Nb5Co4P4 (I4/m)
functional: r²SCAN
number of electrons in occupied 4d states per Nb atom: 4.4
niobium 4d band centre (filled states only, Fermi level at zero): -3.11 eV
number of electrons in occupied 3d states per Co atom: 7.9
cobalt 3d band centre (filled states only, Fermi level at zero): -2.53 eV
number of electrons in occupied 3p states per P atom: 3.6
phosphorus 3p band centre (filled states only, Fermi level at zero): -5.58 eV

SmAuPb (P63/mmc)
functional: r²SCAN
number of electrons in occupied 5d states per Sm atom: 2.1
samarium 5d band centre (filled states only, Fermi level at zero): -2.38 eV
number of electrons in occupied 5d states per Au atom: 9.6
gold 5d band centre (filled states only, Fermi level at zero): -4.93 eV
number of electrons in occupied 6s states per Pb atom: 1.5
lead 6s band centre (filled states only, Fermi level at zero): -9.25 eV

GaCaRbF6 (#74)
functional: r²SCAN
number of electrons in occupied 4p states per Rb atom: 6.0
centre of gravity of the occupied Rb 4p states with respect to the top of the valence band: -6.46 eV
number of electrons in occupied 4s states per Ga atom: 0.4
centre of gravity of the occupied Ga 4s states with respect to the top of the valence band: -5.05 eV
number of electrons in occupied 4p states per Ga atom: 0.6
centre of gravity of the occupied Ga 4p states with respect to the top of the valence band: -3.04 eV

BiCu2Pd8 (#12)
functional: r²SCAN
number of electrons in occupied 4d states per Pd atom: 9.4
palladium 4d band centre (filled states only, Fermi level at zero): -2.52 eV
number of electrons in occupied 3d states per Cu atom: 9.8
copper 3d band centre (filled states only, Fermi level at zero): -2.01 eV
number of electrons in occupied 6s states per Bi atom: 1.7
bismuth 6s band centre (filled states only, Fermi level at zero): -11.64 eV

MnRhAl2 (P4/mmm)
functional: r²SCAN
number of electrons in occupied 3d states per Mn atom: 5.9
manganese 3d band centre (filled states only, Fermi level at zero): -2.27 eV
number of electrons in occupied 4d states per Rh atom: 8.5
rhodium 4d band centre (filled states only, Fermi level at zero): -3.25 eV
number of electrons in occupied 3p states per Al atom: 2.2
aluminum 3p band centre (filled states only, Fermi level at zero): -4.12 eV

ThTlLiS3 (#63)
functional: r2SCAN+rVV10
number of electrons in occupied 3p states per S atom: 4.7
centre of gravity of the occupied S 3p states with respect to the top of the valence band: -1.67 eV

KC4O3SF9 (#2)
functional: r2SCAN+rVV10
number of electrons in occupied 3p states per S atom: 1.6
centre of gravity of the occupied S 3p states with respect to the top of the valence band: -6.07 eV
number of electrons in occupied 2p states per F atom: 5.2
centre of gravity of the occupied F 2p states with respect to the top of the valence band: -5.44 eV

C15H18BrNO3 (P21)
functional: r2SCAN+rVV10
number of electrons in occupied 2p states per C atom: 2.9
centre of gravity of the occupied C 2p states with respect to the top of the valence band: -4.29 eV
number of electrons in occupied 1s states per H atom: 0.7
centre of gravity of the occupied H 1s states with respect to the top of the valence band: -4.78 eV
number of electrons in occupied 2p states per O atom: 4.5
centre of gravity of the occupied O 2p states with respect to the top of the valence band: -3.76 eV

Al3CuLa3Ge2 (#189)
functional: r²SCAN
number of electrons in occupied 5d states per La atom: 2.3
lanthanum 5d band centre (filled states only, Fermi level at zero): -2.26 eV
number of electrons in occupied 4f states per La atom: 0.2
lanthanum 4f band centre (filled states only, Fermi level at zero): -1.63 eV
number of electrons in occupied 3d states per Cu atom: 9.7
copper 3d band centre (filled states only, Fermi level at zero): -3.44 eV

Li3InRh2O6 (C2/m)
functional: r²SCAN
number of electrons in occupied 2p states per O atom: 5.0
centre of gravity of the occupied O 2p states with respect to the top of the valence band: -3.90 eV

C6H4ClN3O4 (#4)
functional: r2SCAN+rVV10
number of electrons in occupied 2p states per N atom: 2.5
centre of gravity of the occupied N 2p states with respect to the top of the valence band: -6.98 eV
number of electrons in occupied 3p states per Cl atom: 5.0
centre of gravity of the occupied Cl 3p states with respect to the top of the valence band: -3.12 eV

Ti6PtTe2 (P-62m)
functional: r²SCAN
number of electrons in occupied 3d states per Ti atom: 3.0
titanium 3d band centre (filled states only, Fermi level at zero): -1.66 eV
number of electrons in occupied 5d states per Pt atom: 8.7
platinum 5d band centre (filled states only, Fermi level at zero): -4.56 eV
number of electrons in occupied 5s states per Te atom: 1.6
tellurium 5s band centre (filled states only, Fermi level at zero): -13.37 eV

MgFe2PdO6 (R3)
functional: r2SCAN+U
number of electrons in occupied 3d states per Fe atom: 5.6
centre of gravity of the occupied Fe 3d states with respect to the top of the valence band: -5.72 eV
number of electrons in occupied 4d states per Pd atom: 7.9
centre of gravity of the occupied Pd 4d states with respect to the top of the valence band: -3.66 eV
number of electrons in occupied 2p states per O atom: 5.1
centre of gravity of the occupied O 2p states with respect to the top of the valence band: -2.92 eV

Pu2CdMgO8 (#65)
functional: r2SCAN+U
number of electrons in occupied 4d states per Cd atom: 9.9
centre of gravity of the occupied Cd 4d states with respect to the top of the valence band: -6.78 eV
number of electrons in occupied 6d states per Pu atom: 1.5
centre of gravity of the occupied Pu 6d states with respect to the top of the valence band: -3.73 eV
number of electrons in occupied 5f states per Pu atom: 4.7
centre of gravity of the occupied Pu 5f states with respect to the top of the valence band: -2.05 eV

LaPdPt3B (P6/mmm)
functional: r²SCAN
number of electrons in occupied 5d states per Pt atom: 8.9
platinum 5d band centre (filled states only, Fermi level at zero): -3.96 eV
number of electrons in occupied 2p states per B atom: 2.5
boron 2p band centre (filled states only, Fermi level at zero): -5.38 eV

Y2ScSe3 (Immm)
functional: r²SCAN
number of electrons in occupied 4d states per Y atom: 2.2
number of electrons in occupied 3d states per Sc atom: 1.9
scandium 3d band centre (filled states only, Fermi level at zero): -3.02 eV
number of electrons in occupied 4p states per Se atom: 4.6
selenium 4p band centre (filled states only, Fermi level at zero): -5.30 eV